Computed values

## Co4PdSe8 (space group I-4m2), Fe substituting for Co, 1 in 8
r²SCAN+rVV10 results
density of states N(E) averaged over approximately EF ± 0.4 eV: 0.509 states/eV per atom
spin polarization near the Fermi level: -0.29 %
net μ_spin per cell: 2.086 Bohr magnetons
largest local spin magnetic moment μ_spin: 2.665 Bohr magnetons

## Zr4FeRu3Co16 (space group P-43m)
SOGGA11 results
net magnetic moment μ: 1.1 μB per atom

## CaMg3O4 (space group Pmmm), neutral point defect V(O) (site 2 of 3), pure-element reservoirs, 32-atom supercell
TPSS results
remark: doubtful: it includes the strain energy of another functional's geometry
formation energy E_f: 6.7 eV

## Nb4RhPt3 (space group P4/mmm), point defect Ti(Nb) (next to 4 Nb and 8 Pt), substitution level 1/16
DFT (r2SCAN) results
density of states N(E) averaged over approximately EF ± 0.4 eV: 0.666 states/eV per atom

## Mg2FeGa3 (space group Cmcm)
hybrid DFT (HSE06) results
density of states N(E) averaged over approximately EF ± 0.4 eV: 0.266 states/eV per atom
spin polarization near the Fermi level: -4.39 %
largest local spin magnetic moment μ_spin: 2.985 Bohr magnetons

## MnFeGe (space group Pmmn), (010) facet, 3.8 Å slab
mBEEF results
net magnetic moment μ: 2.2 μB per atom

## Mn3Pd7 (space group C2/m), (100) facet, 20.3 Å slab
DFT (PBEsol) results
remark: not the ground state
E_surf: 1.9 J m⁻²

## ZrGe2N4 (space group Cc), In substituting for Zr, 25% In
DFT (PBEsol) results
theoretical ε(lowest unoccupied) − ε(highest occupied): 0.051 eV

## La3Y5S8 (space group R-3m), point defect Te(S) (next to 2 La and 4 Y), substitution level 1/16
DFT (r2SCAN) results
substitutional energy: 1.8 eV

## In2AuCoSb2, (11-20) slab, film thickness ~9 Å, plane indexed on the ordered lattice, Sn replacing the outermost In atoms
DFT (r2SCAN) results
density of states N(E) averaged over approximately EF ± 0.2 eV: 0.548 states/eV per atom

## VPt3S2Se6, point defect Rh(Pt) (site 3 of 3) in a sheet, doped with 16.7% rhodium
HISS results
theoretical maximum gap around the Fermi energy: 0.645 eV
theoretical ε(lowest unoccupied) − ε(highest occupied): 0.645 eV
net μ_spin per cell: 1 Bohr magnetons
largest local spin magnetic moment μ_spin: 1.274 Bohr magnetons

## YGe2TaO8 (space group I-4m2), point defect S(O) (site 1 of 2), doped with 12.5% sulfur
DFT (PBEsol) results
c lattice constant: 6.348 angstrom
avg. dopant–NN distance: 2.090 angstrom
per-atom volume change ΔV/V0: 9.872 %

## V2Co2PtNi3 (space group I4mm)
hybrid DFT (HSE06) results
net magnetic moment μ: 0.6 μB per atom

## CoCu2Al4 (space group C2/m), (001) facet, 8.0 Å slab
DFT (PBEsol) results
electron work function: 4.0 eV

## Sc4In3N7 (space group Immm), neutral point defect V(Sc) (site 2 of 2), 28-atom simulation cell
DFT-LDA results
remark: doubtful: the moment doesn't fit the electron count, so bands are partly filled on this k-mesh
net μ_spin per cell: 0.769 Bohr magnetons
largest local spin magnetic moment μ_spin: 0.150 Bohr magnetons

## InGaAs2 (space group Amm2), (110) facet, 8.7 Å slab
DFT (r2SCAN) results
remark: doubtful: it includes the strain energy of another functional's geometry
E_surf: 0.4 J m⁻²

## ScPd2Ga (space group Fm-3m), (110) facet, 6.7 Å slab
SevenNet-l3i5 (machine-learned potential) results
E_surf: 1.0 J m⁻²

## Sc3Au3ZnSn2 (space group Amm2)
AM05 results
density of states N(E) averaged over approximately EF ± 0.4 eV: 0.457 states/eV per atom

## MnGaGe (space group P4/nmm), point defect In(Ge), substitution level 1/8
BEEF-vdW results
remark: doubtful
net μ_spin per cell: 18.28 Bohr magnetons

## Mg2Ge2PSb3 (space group C2)
hybrid DFT (HSE06) results
theoretical Eg: 1.2 eV

## ε-Ti2N (space group P42/mnm)
revTPSS results
density of states N(E) averaged over approximately EF ± 0.4 eV: 0.504 states/eV per atom

## argyrodite Li6PO5Br, neutral point defect O(i), pure-element reservoirs, 52-atom supercell
SevenNet-l3i5 (machine-learned potential) results
formation energy E_f: 3.0 eV

## LiZrAu4 (space group F-43m)
MACE-MPA-0 (machine-learned potential) results
K0: 108 GPa

## Fr3Ag3Sb2 (space group R-3m), point defect Cd(Ag), substitution level 1/12
DFT (PBEsol) results
remark: doubtful
substitutional energy: 0.4 eV

## Cs2Rb2HgBi2 (space group R-3m), Sb substituting for Bi, 12.5% Sb
hybrid DFT (HSE06) results
cell length a: 6.479 angstrom
c lattice constant: 32.21 angstrom
avg. dopant–NN distance: 2.674 angstrom
per-atom volume change ΔV/V0: -0.599 %

## cubic trivanadium silicide, point defect Mo(Si), substitution level 1/8
SevenNet-0 (machine-learned potential) results
substitutional energy: 1.9 eV

## Ti4GaC2S (space group P-6m2), Zn substituting for Ga, 1 in 4
DFT (r2SCAN) results
cell length a: 3.134 angstrom
c lattice constant: 12.30 angstrom
mean dopant-site bond length (CN = 12): 2.985 angstrom
per-atom volume change ΔV/V0: 0.200 %

## Hf2ZrSnS8 (space group Pm), sheet, 1 layer
PET-OMAD-S+D3(BJ) (machine-learned potential) results
cleaving energy: 0.6 J m⁻²

## In2Ga3PAs4 (space group Cm)
DFT (PBEsol) results
theoretical ε(lowest unoccupied) − ε(highest occupied): 0.130 eV

## Zr6TiBi2 (space group P31m)
SCAN results
density of states N(E) averaged over approximately EF ± 0.4 eV: 0.774 states/eV per atom

## Fe8Al2Si (space group C2/m), (100) surface, 15.0 Å film
HISS results
remark: doubtful: it includes the strain energy of another functional's geometry
E_surf: 1.3 J m⁻²

## Ga2AlNP2 (space group Cm), neutral point defect Ga(Al) (next to 1 N), pure-element reservoirs, 36-atom supercell
rev-vdW-DF2 results
remark: doubtful: it includes the strain energy of another functional's geometry
formation energy E_f: 0.6 eV